Calculations on an O atom (bonded to 2 Ga and 1 Zn at 1.84 to 1.93 Å) in amorphous InGaZnO4 of low density (5.24 g/cm³) (defect-free, quenched sample 5) with LAK on r2SCAN geometries (remark: such values missed their lab check; a learned potential made the glass) yield a quadrupole coupling C_Q of ¹⁷O of 5.10 MHz.
With HSE06 on r2SCAN geometries, we obtain for an O atom (bonded to 3 In; 3.08 Å from the defect) at interstitial H (charge -1; as a hydroxyl; nearest metals Zn at 2.4 Å, Ga at 2.5 Å, In at 2.5 Å, In at 3.0 Å and Ga at 3.2 Å) in amorphous In-Ga-Zn oxide (In:Ga:Zn = 2:2:1) (remark: such values missed their lab check; a learned potential made the glass; it may ionize in a larger cell; metals trap two of the electrons, and in HSE06 such forms are almost never as stable as charge +1) a quadrupole coupling C_Q of ¹⁷O of 4.79 MHz.
With r²SCAN, we obtain for an O atom (bonded to 2 In and 1 Zn; 2.86 Å from the defect) at interstitial H (charge +1; as a hydroxyl; nearest metals Zn at 2.3 Å, Zn at 2.5 Å, In at 2.5 Å, In at 2.7 Å and In at 2.9 Å) in amorphous In-Ga-Zn oxide (In:Ga:Zn = 5:1:6) (remark: such values missed their lab check; a learned potential made the glass) a quadrupole coupling C_Q of ¹⁷O of 4.68 MHz and a field-gradient asymmetry η of 0.59.
With LAK on r2SCAN geometries, we obtain for an O atom (bonded to 3 Ga; 2.82 Å from the defect) (the higher in coupling of 2 such) at an O vacancy (charge 0; the missing O was bonded to 3 Ga; nearest metals Ga at 1.4 Å, Ga at 1.6 Å, Ga at 2.1 Å, Ga at 3.0 Å and Ga at 3.4 Å) in amorphous Ga2O3 (remark: such values missed their lab check; a learned potential made the glass) a quadrupole coupling C_Q of ¹⁷O of 5.46 MHz.
With r2SCAN with semicore states, we obtain for an O atom (bonded to 1 Ga and 3 Zn at 1.86 to 2.27 Å) in In-Ga-Zn oxide (amorphous, 1:3:6 metal atomic ratio) (quenched structure 2, no defects) (remark: such values missed their lab check; a learned potential made the glass) a quadrupole coupling C_Q of ¹⁷O of 2.44 MHz.
Calculations on an O atom (bonded to 1 In, 1 Ga and 2 Zn; to 2 Ga and 1 Zn without the defect; 3.49 Å from the defect) at an O vacancy holding one H (charge -1; as H on metal; the missing O was bonded to 1 In, 1 Ga and 1 Zn; nearest metals Zn at 1.8 Å, In at 2.3 Å, Ga at 2.8 Å, Zn at 3.2 Å and Ga at 3.5 Å) in In-Ga-Zn oxide (amorphous, 1:3:2 metal atomic ratio) with LAK on r2SCAN geometries (remark: such values missed their lab check; a learned potential made the glass; metals trap two of the electrons, and in HSE06 such forms are almost never as stable as charge +1; includes a lasting rearrangement of the glass; the sign means little, as η is near 1) yield a quadrupole coupling C_Q of ¹⁷O of 3.02 MHz.
With LAK on r2SCAN geometries, we obtain for an O atom (bonded to 2 In and 1 Zn; 3.33 Å from the defect) at interstitial H (charge +1; as a hydroxyl; nearest metals In at 2.4 Å, In at 2.5 Å, Ga at 2.6 Å, In at 2.8 Å and In at 3.0 Å) in In-Ga-Zn oxide (amorphous, 2:1:1 metal atomic ratio) (remark: such values missed their lab check; a learned potential made the glass) a quadrupole coupling C_Q of ¹⁷O of 4.19 MHz.